NiSi [Pnma], I trapped at a vacancy of Si, I next to 6 Ni and 3 Si / r2SCAN+rVV10 on rescaled r2SCAN geometries (remark: not checked against measurements; the lowest interstitial has a host atom off its site, which may take a high barrier to reach; the small cell strains the interstitial, raising its energy) / binding energy of interstitial I to the vacancy (positive if they attract, without zero-point energy) 4.55 eV / binding energy of interstitial I to the vacancy (positive if they attract, with zero-point energy from r2SCAN) 4.55 eV
Mo [Im-3m], I trapped at a vacancy, I next to 14 Mo / r2SCAN (remark: not checked against measurements; the small cell strains the interstitial, raising its energy) / binding energy of interstitial I to the vacancy (positive if they attract, without zero-point energy) 10.53 eV / binding energy of interstitial I to the vacancy (positive if they attract, with zero-point energy) 10.54 eV
TiSi2 [Fddd], I trapped at a vacancy of Si, I next to 5 Ti and 9 Si / r2SCAN (remark: not checked against measurements; the small cell strains the interstitial, raising its energy) / binding energy of interstitial I to the vacancy (positive if they attract, without zero-point energy) 4.66 eV / binding energy of interstitial I to the vacancy (positive if they attract, with zero-point energy) 4.65 eV
IrO2 (iridium oxide) [P4_2/mnm, tetragonal], iodine trapped by the oxygen vacancy, I with 4 Ir and 6 O neighbors / r2SCAN (remark: not checked against measurements; the small cell strains the interstitial, raising its energy) / binding energy of interstitial I to the vacancy (positive if they attract, without zero-point energy) 4.74 eV / binding energy of interstitial I to the vacancy (positive if they attract, with zero-point energy) 4.74 eV